DFT results

Compound; Symmetry; Method; Theoretical bandgap [eV]
tetragonal ordered AgGa0.5In0.5S2; I-4, no. 82; PBEsol0; 2.38